Simulation summary

Calculations on cubic Tm₂O₃ [Ia-3, cubic] with r2SCAN yield a wavenumber of the highest-lying longitudinal polar phonon of 622 cm⁻¹.